Simulation summary

## ordered CsIn0.5Al0.5Se2 (space group C2)
r2SCAN+rVV10 results
effective mass of holes at 4° to the bc-plane normal: 1.4 m0
effective mass of holes at 4° to the c-axis: 1.8 m0
m_h* along b: 8.9 m0

## RuTe8Cl2 (space group C2/c)
r2SCAN+rVV10 results
effective hole mass along a direction 11° from the a axis: 0.32 m0
effective mass of holes at 11° to the ab-plane normal: 0.82 m0
m_h* along b: 3.3 m0

## CaMnF5 (space group P21/c)
r2SCAN+U results
effective hole mass along the crystallographic c axis: 2.7 m0
m_h* along b: 33 m0

## Na2CaMgSb2 (space group Pmc21)
r2SCAN+rVV10 results
effective hole mass along the crystallographic c axis: 0.18 m0
m_h* along b: 0.82 m0
hole mass along the a-axis: 1.7 m0

## ordered Sr0.75Ca0.25Te (space group Cmmm)
r2SCAN+rVV10 results
effective hole mass along the crystallographic c axis: 0.64 m0
m_h* along b: 0.64 m0
hole mass along the a-axis: 0.65 m0

## AgInF4 (space group Cmmm)
r²SCAN results
effective hole mass along the crystallographic c axis: 5.0 m0
hole mass along the a-axis: 23 m0

## NaBaScF6 (space group P-31c)
r²SCAN results
basal-plane hole effective mass: 18 m0
effective hole mass along the crystallographic c axis: 11 m0

## Li8PtO6 (space group R-3)
r²SCAN results
basal-plane hole effective mass: 3.1 m0
effective hole mass along the crystallographic c axis: 2.4 m0

## AgAsOS (space group P21)
r²SCAN results
m_h* along b: 0.63 m0
effective mass of holes at 4° to the bc-plane normal: 1.1 m0
effective mass of holes at 4° to the c-axis: 16 m0

## GdInTeSe (space group R3m)
r2SCAN+rVV10 results
basal-plane hole effective mass: 0.38 m0
effective hole mass along the crystallographic c axis: 0.16 m0

## KBiPdCl6 (space group P312)
r2SCAN+rVV10 results
basal-plane hole effective mass: 16 m0
effective hole mass along the crystallographic c axis: 24 m0

## Rb2NdPuTe4 (space group P2/m)
r2SCAN+rVV10 results
effective hole mass along a direction 4° from the a axis: 0.88 m0
m_h* along b: 3.2 m0
effective mass of holes at 4° to the ab-plane normal: 9.9 m0

## Mn2O3 (space group C2/c)
r2SCAN+U results
effective hole mass 13° away from the [10−1] direction: 3.9 m0
m_h* along b: 4.1 m0
effective hole mass 14° away from the [101] direction: 12 m0

## CsCrGe2Br8 (space group P-3)
r2SCAN+U+rVV10 results
basal-plane hole effective mass: 2.0 m0
effective hole mass along the crystallographic c axis: 2.3 m0

## RbBaNbSe4 (space group P21/m)
r2SCAN+rVV10 results
m_h* along b: 0.52 m0
effective hole mass along a direction 19° from the a axis: 2.6 m0
effective mass of holes at 19° to the ab-plane normal: 16 m0

## FrRb3H4 (space group I4/mmm)
r2SCAN+rVV10 results
basal-plane hole effective mass: 0.72 m0
effective hole mass along the crystallographic c axis: 1.3 m0

## BaAlPaO5 (space group C2/c)
r²SCAN results
effective mass of holes at 6° to the c-axis: 1.5 m0
effective mass of holes at 6° to the bc-plane normal: 12 m0
m_h* along b: 13 m0

## Na2HgGeBr6 (space group R3)
r2SCAN+rVV10 results
basal-plane hole effective mass: 9.4 m0
effective hole mass along the crystallographic c axis: 6.8 m0

## CdNpI6 (space group P-31m)
r2SCAN+rVV10 results
basal-plane hole effective mass: 2.3 m0
effective hole mass along the crystallographic c axis: 10 m0

## RbH3P2O6 (space group P-1)
r²SCAN results
effective hole mass 3° away from the [011] direction: 5.0 m0

## TlCrMo2O8 (space group Pnma)
r2SCAN+U results
hole mass along the a-axis: 20 m0

## CaZnTeO5 (space group C2/c)
r²SCAN results
m_h* along b: 2.0 m0
effective hole mass 3° away from the [101] direction: 2.5 m0
effective hole mass 10° away from the [10−1] direction: 4.5 m0

## PbCd2UO6 (space group R-3)
r²SCAN results
basal-plane hole effective mass: 2.2 m0
effective hole mass along the crystallographic c axis: 2.7 m0

## SiP2O7 (space group P-1)
r²SCAN results
effective hole mass along a direction 4° from the a axis: 2.5 m0
effective hole mass 18° away from the [111] direction: 13 m0
effective hole mass 7° away from the [01−1] direction: 43 m0

## CrSnF4 (space group C2/c)
r2SCAN+U results
m_h* along b: 7.4 m0
effective hole mass along the crystallographic c axis: 15 m0

## AgZn2InS4 (space group I-42m)
r²SCAN results
basal-plane hole effective mass: 0.79 m0
effective hole mass along the crystallographic c axis: 1.0 m0

## C6HOF5 (space group P21/c)
r2SCAN+rVV10 results
m_h* along b: 4.5 m0
effective mass of holes at 9° to the bc-plane normal: 23 m0

## PbAc2Br8 (space group C2/m)
r2SCAN+rVV10 results
m_h* along b: 1.9 m0
effective mass of holes at 31° to the c-axis: 7.3 m0
effective hole mass 12° away from the [10−1] direction: 23 m0

## K2ZnSbH (space group P21/m)
r2SCAN+rVV10 results
m_h* along b: 0.38 m0
effective hole mass along the crystallographic c axis: 2.4 m0

## Rb6CaCl8 (space group R-3)
r2SCAN+rVV10 results
basal-plane hole effective mass: 11 m0

## TlPbMnCl6 (space group P1)
r2SCAN+U+rVV10 results
effective hole mass 19° away from the [10−1] direction: 2.3 m0
effective mass of holes at 22° to the b-axis: 8.2 m0
effective hole mass 21° away from the [1−11] direction: 12 m0

## Co3Cr(PO4)4 (space group Pm)
r2SCAN+U results
effective mass of holes at 11° to the c-axis: 3.2 m0
effective mass of holes at 11° to the bc-plane normal: 4.6 m0
m_h* along b: 50 m0